[r2SCAN+rVV10] zero-bias MIM junction of FE ZrO2(001) (Pca2_1) with Mo(110) on both sides, 8 cation planes thick, bcc Mo strained to fit the film, abrupt single-domain model, polarization counted from cubic fluorite, with 1/2 O added for each outermost cation at its top interface, polarized away from the top interface, planes counted from the interface that the polarization points away from (remark: not checked against measurements): out-of-plane polar off-centering of cations relative to anions in cation plane 1 = 0.32 angstrom, out-of-plane polar off-centering of cations relative to anions in cation plane 2 = 0.28 angstrom, out-of-plane polar off-centering of cations relative to anions in cation plane 3 = 0.29 angstrom, out-of-plane polar off-centering of cations relative to anions in cation plane 4 = 0.30 angstrom, out-of-plane polar off-centering of cations relative to anions in cation plane 5 = 0.30 angstrom, out-of-plane polar off-centering of cations relative to anions in cation plane 6 = 0.30 angstrom
[r2SCAN+rVV10] a shorted capacitor of tetragonal (P4mm) BaTiO3 (001) on SrO-ended SrRuO3(001) and under Pd(001), 17 cation planes thick, ending in TiO2, cubic perovskite SrRuO3 and fcc Pd strained to fit the film, abrupt single-domain model, polarized away from the top interface, planes counted from the interface that the polarization points away from (remark: not checked against measurements): out-of-plane polar off-centering of cations relative to anions in cation plane 1 = 0.09 angstrom, out-of-plane polar off-centering of cations relative to anions in cation plane 2 = 0.09 angstrom, out-of-plane polar off-centering of cations relative to anions in cation plane 3 = 0.13 angstrom, out-of-plane polar off-centering of cations relative to anions in cation plane 4 = 0.11 angstrom, out-of-plane polar off-centering of cations relative to anions in cation plane 5 = 0.13 angstrom, out-of-plane polar off-centering of cations relative to anions in cation plane 6 = 0.11 angstrom
[r2SCAN+rVV10] a shorted capacitor of polar (Pca21) Hf0.5Zr0.5O2 (001) between Si-ended CoSi2(001) electrodes, 8 cation planes thick, ordered alloy, fluorite-type CoSi2 strained to fit the film, abrupt single-domain model, polarization counted from cubic fluorite, with 1/2 O added for each outermost cation at its top interface, polarized away from the top interface, planes counted from the interface that the polarization points away from (remark: not checked against measurements; the electrode is strained by up to 5.1%): out-of-plane polar off-centering of cations relative to anions in cation plane 1 = 0.17 angstrom, out-of-plane polar off-centering of cations relative to anions in cation plane 2 = 0.23 angstrom, out-of-plane polar off-centering of cations relative to anions in cation plane 3 = 0.25 angstrom, out-of-plane polar off-centering of cations relative to anions in cation plane 4 = 0.25 angstrom, out-of-plane polar off-centering of cations relative to anions in cation plane 5 = 0.25 angstrom, out-of-plane polar off-centering of cations relative to anions in cation plane 6 = 0.26 angstrom
[r2SCAN+rVV10] short-circuited TiN(111)/wz-Al0.67Sc0.33N(0001)/TiN(111) heterostructure with each electrode terminated by its Ti plane, 8 cation planes thick, ordered alloy with zigzag chains of the rarer cation, rock-salt TiN strained to fit the film, abrupt single-domain model, polarized from bottom to top, with one N vacancy in the layer of cation plane 2 from the bottom, one per 55 Å², neutral cell, planes counted from the interface that the polarization points away from (remark: not checked against measurements; the electrode is strained by up to 5.6%): out-of-plane polar off-centering of cations relative to anions in cation plane 1 = 0.56 angstrom, out-of-plane polar off-centering of cations relative to anions in cation plane 2 = 0.53 angstrom, out-of-plane polar off-centering of cations relative to anions in cation plane 3 = 0.55 angstrom, out-of-plane polar off-centering of cations relative to anions in cation plane 4 = 0.56 angstrom, out-of-plane polar off-centering of cations relative to anions in cation plane 5 = 0.55 angstrom, out-of-plane polar off-centering of cations relative to anions in cation plane 6 = 0.55 angstrom
[r2SCAN+rVV10] a shorted capacitor of wurtzite Al0.67Sc0.33N (0001) between Pd(001) electrodes, 8 cation planes thick, ordered alloy with zigzag chains of the rarer cation, fcc Pd strained to fit the film, abrupt single-domain model, planes counted from the interface that the polarization points away from (remark: not checked against measurements; the electrode is strained by up to 6.7%; an electrode reconstructed): out-of-plane polar off-centering of cations relative to anions in cation plane 1 = 0.42 angstrom, out-of-plane polar off-centering of cations relative to anions in cation plane 2 = 0.48 angstrom, out-of-plane polar off-centering of cations relative to anions in cation plane 3 = 0.48 angstrom, out-of-plane polar off-centering of cations relative to anions in cation plane 4 = 0.48 angstrom, out-of-plane polar off-centering of cations relative to anions in cation plane 5 = 0.49 angstrom, out-of-plane polar off-centering of cations relative to anions in cation plane 6 = 0.48 angstrom
[r2SCAN+rVV10] a shorted capacitor of polar (Pca21) HfO2 (111) between Ru(0001) electrodes, 6 cation planes thick, hcp Ru strained to fit the film, abrupt single-domain model, polarization counted from cubic fluorite, with 1/2 O added and 1/2 H added for each outermost cation at its top interface, polarized toward the top interface, planes counted from the interface that the polarization points away from (remark: not checked against measurements): out-of-plane polar off-centering of cations relative to anions in cation plane 1 = 0.16 angstrom, out-of-plane polar off-centering of cations relative to anions in cation plane 2 = 0.19 angstrom, out-of-plane polar off-centering of cations relative to anions in cation plane 3 = 0.18 angstrom, out-of-plane polar off-centering of cations relative to anions in cation plane 4 = 0.18 angstrom, out-of-plane polar off-centering of cations relative to anions in cation plane 5 = 0.18 angstrom, out-of-plane polar off-centering of cations relative to anions in cation plane 6 = 0.20 angstrom
[r2SCAN+rVV10] a shorted capacitor of wurtzite Al0.67Sc0.33N (0001) between Ru(0001) electrodes, 8 cation planes thick, ordered alloy with zigzag chains of the rarer cation, hcp Ru strained to fit the film, abrupt single-domain model, with 1/3 N added for each outermost cation at its top interface, polarized toward the top interface, planes counted from the interface that the polarization points away from (remark: not checked against measurements): out-of-plane polar off-centering of cations relative to anions in cation plane 1 = 0.51 angstrom, out-of-plane polar off-centering of cations relative to anions in cation plane 2 = 0.51 angstrom, out-of-plane polar off-centering of cations relative to anions in cation plane 3 = 0.52 angstrom, out-of-plane polar off-centering of cations relative to anions in cation plane 4 = 0.52 angstrom, out-of-plane polar off-centering of cations relative to anions in cation plane 5 = 0.52 angstrom, out-of-plane polar off-centering of cations relative to anions in cation plane 6 = 0.51 angstrom
[r2SCAN+rVV10] ferroelectric t-BaTiO3(001) (P4mm) between (001)-oriented chromium plates with no voltage across them, 16 cation planes thick, ending in TiO2 below and BaO above, bcc Cr strained to fit the film, abrupt single-domain model, polarized away from the top interface, reached by spontaneous reversal from the opposite polarity, planes counted from the interface that the polarization points away from (remark: not checked against measurements): out-of-plane polar off-centering of cations relative to anions in cation plane 1 = 0.61 angstrom, out-of-plane polar off-centering of cations relative to anions in cation plane 2 = 0.27 angstrom, out-of-plane polar off-centering of cations relative to anions in cation plane 3 = 0.22 angstrom, out-of-plane polar off-centering of cations relative to anions in cation plane 4 = 0.20 angstrom, out-of-plane polar off-centering of cations relative to anions in cation plane 5 = 0.16 angstrom, out-of-plane polar off-centering of cations relative to anions in cation plane 6 = 0.17 angstrom
[r2SCAN+rVV10] short-circuited Pt(111)/Hf0.5Zr0.5O2(111)/Pt(111) capacitor with the film in the ferroelectric Pca2_1 phase, 6 cation planes thick, ordered alloy, fcc Pt strained to fit the film, abrupt single-domain model, polarization counted from cubic fluorite, with 1/2 H added for each outermost cation at its top interface, polarized away from the top interface, planes counted from the interface that the polarization points away from (remark: not checked against measurements): out-of-plane polar off-centering of cations relative to anions in cation plane 1 = 0.13 angstrom, out-of-plane polar off-centering of cations relative to anions in cation plane 2 = 0.18 angstrom, out-of-plane polar off-centering of cations relative to anions in cation plane 3 = 0.18 angstrom, out-of-plane polar off-centering of cations relative to anions in cation plane 4 = 0.18 angstrom, out-of-plane polar off-centering of cations relative to anions in cation plane 5 = 0.18 angstrom, out-of-plane polar off-centering of cations relative to anions in cation plane 6 = 0.24 angstrom